Relaxed structures from a DFT study of CH3C(CH)CH3 adsorbed on Si-terminated Mo5Si3(110)

They can include metastable forms and reference structures, such as a clean host or a free molecule. Learned potentials proposed many of the starting structures, and made any amorphous part.

A slab (C4H7Mo30Si24), relaxed in rev-vdW-DF2 with the first 21 atoms held:
65
Lattice="10.0396 0 0 -0.743 10.012 0 0 0 25" pbc="T T F"
Si 9.141 0.834 6
Si 7.344 2.503 6
Si 5.547 4.172 6
Si 3.75 5.84 6
Si 1.953 7.509 6
Si 0.156 9.178 6
Mo 6.842 0.161 7.01
Mo 1.4 1.508 7.01
Mo 3.248 3.498 7.01
Mo 7.846 4.845 7.01
Mo -0.346 6.835 7.01
Mo 4.251 8.183 7.01
Si 4.121 0.834 7.129
Si 0.527 4.172 7.129
Si 6.973 7.509 7.129
Mo 8.93 2.409 8.058
Mo 5.758 2.597 8.058
Mo 5.335 5.746 8.058
Mo 2.164 5.935 8.058
Mo 1.741 9.083 8.058
Mo 8.61 9.272 8.058
Mo 5.002 0.018 9.432
Si 0.759 0.847 9.383
Si 7.465 0.87 9.393
Mo 3.238 1.645 9.436
Mo 1.41 3.356 9.43
Si 3.899 4.154 9.389
Si 7.214 4.153 9.402
Mo -0.354 4.988 9.405
Mo 7.846 6.679 9.417
Si 0.276 7.508 9.375
Si 3.622 7.51 9.379
Mo 6.091 8.331 9.421
Mo 5.332 5.785 10.738
Mo 2.131 5.911 10.725
Mo 1.752 9.094 10.738
Mo 8.591 9.233 10.71
Mo 8.957 2.433 10.799
Mo 5.753 2.59 10.848
Mo 6.818 0.045 11.712
Mo 1.423 1.519 11.737
Mo 3.148 3.459 11.725
Mo -0.373 6.81 11.725
Mo 4.249 8.189 11.739
Si 4.128 0.826 11.843
Si 0.482 4.19 11.832
Mo 7.847 4.917 11.777
Si 6.969 7.487 11.831
Si 9.128 0.732 12.731
Si 3.684 5.826 12.742
Si 7.368 2.344 12.808
Si 5.451 4.231 12.761
Si 1.932 7.501 12.76
Si 0.152 9.161 12.75
C 6.896 4.543 13.873
C 7.37 3.233 14.514
H 9.495 3.781 14.473
H 6.896 5.436 14.521
H 5.38 2.478 15.067
C 8.75 3.355 15.161
H 9.12 2.379 15.513
C 6.374 2.637 15.516
H 6.733 1.669 15.903
H 8.681 4.023 16.038
H 6.249 3.324 16.372

A slab (C4H7Mo30Si24), relaxed in rev-vdW-DF2 with the first 21 atoms held:
65
Lattice="10.0396 0 0 -0.743 10.012 0 0 0 25" pbc="T T F"
Si 9.141 0.834 6
Si 7.344 2.503 6
Si 5.547 4.172 6
Si 3.75 5.84 6
Si 1.953 7.509 6
Si 0.156 9.178 6
Mo 6.842 0.161 7.01
Mo 1.4 1.508 7.01
Mo 3.248 3.498 7.01
Mo 7.846 4.845 7.01
Mo -0.346 6.835 7.01
Mo 4.251 8.183 7.01
Si 4.121 0.834 7.129
Si 0.527 4.172 7.129
Si 6.973 7.509 7.129
Mo 8.93 2.409 8.058
Mo 5.758 2.597 8.058
Mo 5.335 5.746 8.058
Mo 2.164 5.935 8.058
Mo 1.741 9.083 8.058
Mo 8.61 9.272 8.058
Mo 5.005 0.01 9.405
Si 0.784 0.847 9.413
Si 7.472 0.836 9.382
Mo 3.232 1.661 9.443
Si 3.871 4.164 9.396
Si 7.221 4.166 9.383
Mo -0.36 4.996 9.394
Mo 7.851 6.689 9.425
Si 0.283 7.506 9.381
Si 3.623 7.498 9.385
Mo 6.09 8.326 9.427
Mo 1.421 3.349 9.453
Mo 8.968 2.403 10.748
Mo 5.725 2.596 10.739
Mo 5.338 5.745 10.723
Mo 1.739 9.106 10.738
Mo 8.608 9.26 10.72
Mo 2.159 5.894 10.759
Mo 6.824 0.144 11.725
Si 0.424 4.247 11.739
Mo 7.836 4.849 11.735
Mo -0.362 6.827 11.727
Mo 4.262 8.191 11.731
Si 4.153 0.798 11.763
Si 6.971 7.504 11.839
Mo 1.436 1.499 11.943
Mo 3.244 3.476 11.91
Si 7.338 2.491 12.741
Si 1.958 7.519 12.747
Si 9.101 0.806 12.763
Si 5.568 4.177 12.786
Si 3.763 5.872 12.771
Si 0.137 9.141 12.771
C 2.185 2.862 13.672
H 1.417 3.592 13.989
H 4.274 1.177 14.218
C 2.196 1.757 14.524
H 2.468 9.83 14.693
C 3.395 0.899 14.815
H 0.213 2.192 15.317
C 1.125 1.643 15.586
H 0.859 0.592 15.781
H 3.657 1.053 15.878
H 1.517 2.056 16.532

A slab (C4H7Mo30Si24), relaxed in rev-vdW-DF2 with the first 21 atoms held:
65
Lattice="10.0396 0 0 -0.743 10.012 0 0 0 25" pbc="T T F"
Si 9.141 0.834 6
Si 7.344 2.503 6
Si 5.547 4.172 6
Si 3.75 5.84 6
Si 1.953 7.509 6
Si 0.156 9.178 6
Mo 6.842 0.161 7.01
Mo 1.4 1.508 7.01
Mo 3.248 3.498 7.01
Mo 7.846 4.845 7.01
Mo -0.346 6.835 7.01
Mo 4.251 8.183 7.01
Si 4.121 0.834 7.129
Si 0.527 4.172 7.129
Si 6.973 7.509 7.129
Mo 8.93 2.409 8.058
Mo 5.758 2.597 8.058
Mo 5.335 5.746 8.058
Mo 2.164 5.935 8.058
Mo 1.741 9.083 8.058
Mo 8.61 9.272 8.058
Si 0.771 0.837 9.374
Si 7.457 0.825 9.398
Mo 3.226 1.667 9.421
Mo 1.404 3.36 9.422
Si 3.866 4.178 9.374
Si 7.215 4.176 9.378
Mo -0.361 4.997 9.425
Mo 7.846 6.699 9.43
Si 0.275 7.514 9.375
Si 3.62 7.517 9.36
Mo 4.984 0.033 9.516
Mo 6.079 8.344 9.454
Mo 8.947 2.412 10.705
Mo 5.73 2.563 10.729
Mo 5.326 5.776 10.72
Mo 2.156 5.929 10.714
Mo 1.77 9.119 10.716
Mo 8.59 9.281 10.735
Mo 1.415 1.529 11.723
Mo 3.238 3.494 11.726
Mo 7.859 4.884 11.721
Mo -0.374 6.829 11.716
Si 0.534 4.173 11.829
Si 6.976 7.518 11.822
Mo 4.242 8.112 11.76
Mo 6.881 0.197 11.889
Si 4.056 0.92 11.977
Si 7.4 2.573 12.7
Si 5.564 4.192 12.706
Si 1.902 7.462 12.732
Si 0.181 9.171 12.735
Si 9.198 0.857 12.8
Si 3.73 5.805 12.803
C 4.341 9.882 13.221
H 3.852 8.847 13.484
C 5.979 0.202 14.273
H 5.238 2.24 14.537
H 5.947 8.164 14.517
C 5.777 1.456 15.084
C 5.905 9.115 15.065
H 6.933 9.395 15.344
H 6.719 1.864 15.482
H 5.151 1.183 15.954
H 5.348 8.959 16.009

A slab (C4H7Mo30Si24), relaxed in rev-vdW-DF2 with the first 21 atoms held:
65
Lattice="10.0396 0 0 -0.743 10.012 0 0 0 25" pbc="T T F"
Si 9.141 0.834 6
Si 7.344 2.503 6
Si 5.547 4.172 6
Si 3.75 5.84 6
Si 1.953 7.509 6
Si 0.156 9.178 6
Mo 6.842 0.161 7.01
Mo 1.4 1.508 7.01
Mo 3.248 3.498 7.01
Mo 7.846 4.845 7.01
Mo -0.346 6.835 7.01
Mo 4.251 8.183 7.01
Si 4.121 0.834 7.129
Si 0.527 4.172 7.129
Si 6.973 7.509 7.129
Mo 8.93 2.409 8.058
Mo 5.758 2.597 8.058
Mo 5.335 5.746 8.058
Mo 2.164 5.935 8.058
Mo 1.741 9.083 8.058
Mo 8.61 9.272 8.058
Mo 5.003 0.021 9.442
Si 0.769 0.807 9.379
Si 7.482 0.816 9.382
Mo 3.243 1.652 9.426
Mo 1.402 3.343 9.425
Si 3.871 4.168 9.377
Si 7.22 4.175 9.376
Mo -0.348 4.998 9.423
Mo 7.853 6.691 9.424
Si 0.286 7.534 9.384
Si 3.613 7.527 9.382
Mo 6.092 8.323 9.438
Mo 8.936 2.438 10.707
Mo 5.741 2.579 10.726
Mo 5.35 5.76 10.724
Mo 2.157 5.906 10.706
Mo 1.762 9.117 10.796
Mo 8.592 9.247 10.794
Mo 6.829 0.159 11.738
Mo 1.409 1.569 11.698
Mo 3.244 3.49 11.738
Mo 7.853 4.859 11.73
Mo -0.354 6.784 11.716
Mo 4.267 8.186 11.737
Si 0.527 4.173 11.843
Si 6.974 7.505 11.84
Si 4.111 0.843 11.856
Si 9.156 0.909 12.736
Si 7.342 2.509 12.747
Si 3.756 5.837 12.749
Si 1.944 7.435 12.732
Si 5.55 4.172 12.753
Si 0.162 9.164 12.844
H 8.888 7.123 14.422
C 0.332 9.351 14.702
H 1.707 0.19 14.995
C 8.866 7.484 15.463
H 7.825 7.783 15.681
C -0.239 8.63 15.694
H 9.101 6.638 16.129
C 0.012 8.966 17.137
H 0.677 9.832 17.249
H 0.462 8.104 17.658
H 9.102 9.181 17.655

A slab (C4H7Mo30Si24), relaxed in rev-vdW-DF2 with the first 21 atoms held:
65
Lattice="10.0396 0 0 -0.743 10.012 0 0 0 25" pbc="T T F"
Si 9.141 0.834 6
Si 7.344 2.503 6
Si 5.547 4.172 6
Si 3.75 5.84 6
Si 1.953 7.509 6
Si 0.156 9.178 6
Mo 6.842 0.161 7.01
Mo 1.4 1.508 7.01
Mo 3.248 3.498 7.01
Mo 7.846 4.845 7.01
Mo -0.346 6.835 7.01
Mo 4.251 8.183 7.01
Si 4.121 0.834 7.129
Si 0.527 4.172 7.129
Si 6.973 7.509 7.129
Mo 8.93 2.409 8.058
Mo 5.758 2.597 8.058
Mo 5.335 5.746 8.058
Mo 2.164 5.935 8.058
Mo 1.741 9.083 8.058
Mo 8.61 9.272 8.058
Mo 5.002 0.011 9.421
Si 0.789 0.814 9.384
Si 7.466 0.832 9.379
Mo 3.237 1.65 9.416
Mo 1.404 3.347 9.434
Si 3.874 4.191 9.392
Si 7.198 4.185 9.384
Mo -0.36 4.985 9.434
Mo 7.851 6.688 9.416
Si 0.299 7.511 9.392
Si 3.623 7.506 9.383
Mo 6.087 8.326 9.421
Mo 8.95 2.431 10.731
Mo 5.739 2.582 10.733
Mo 2.143 5.912 10.74
Mo 8.595 9.252 10.733
Mo 5.335 5.795 10.803
Mo 1.79 9.086 10.803
Mo 6.859 0.179 11.743
Mo 1.401 1.509 11.737
Mo 3.213 3.417 11.727
Mo 7.847 4.846 11.737
Mo -0.425 6.794 11.727
Si 4.12 0.833 11.804
Si 6.971 7.508 11.805
Mo 4.326 8.263 11.787
Si 0.523 4.167 11.855
Si 9.146 0.835 12.764
Si 7.344 2.507 12.764
Si 5.519 4.14 12.771
Si 3.681 5.705 12.771
Si 1.822 7.43 12.771
Si 0.126 9.148 12.771
C 3.181 7.03 14.067
C 4.231 8.161 14.091
H 5.931 6.785 14.389
H 2.732 9.755 14.389
H 5.145 0.207 14.805
C 5.494 7.701 14.817
H 6.27 8.484 14.805
C 3.678 9.387 14.817
H 2.851 6.674 15.065
H 5.255 7.486 15.879
H 3.482 9.133 15.879
